{"compound": "BeCd4SSe4", "space_group": "Imm2", "method": "PET-OMAD-S (machine-learned potential)", "remark": "without LO-TO splitting", "highest zone-center phonon [cm-1]": 467}
{"compound": "CsScSe2", "space_group": "P-3m1", "method": "LDA+SOC", "electron effective mass [m_e]": 0.58}
{"compound": "Na2Bi2O2SSe", "space_group": "P4mm", "method": "HISS+SOC", "calculated band gap [eV]": 1.78}
{"compound": "MoCu2Ni", "space_group": "P4/mmm", "method": "HSE06", "remark": "doubtful: a missing or small moment may come from starting with too little spin, or none; without LO-TO splitting", "highest zone-center phonon [cm-1]": 244}